amorphous InGaZnO4 generated with a cooling rate of 3 K/ps, Zn atom (bonded to 4 O at 1.87 to 2.04 Å), undefected host, quenched structure no. 3 | HSE06 on r2SCAN geometries (remark: such values missed their lab check; a learned potential made the glass) | C_Q (e²qQ/h) of ⁶⁷Zn -27.3 MHz